DFT results

bare RuAl(110), surface Ru atom (bonded to 6 Al and 4 Ru, and to C and Si of the adsorbate; 0.3 Å above the adsorbate-free surface's top heavy atom) beside reacted SiMe3(NHSiMe3) (split into C5H16NSi2 (on Ru) and CH3 (on Ru)), coverage 1.00 per nm²
functional: r2SCAN+rVV10
remark: other products may be lower
shortest bond length Ru-Al: 2.59 Å
longest bond length Ru-Al: 2.82 Å
shortest bond length Ru-Ru: 2.84 Å
longest bond length Ru-Ru: 3.21 Å
bond length Ru-C (to the adsorbate): 2.21 Å
bond length Ru-Si (to the adsorbate): 2.44 Å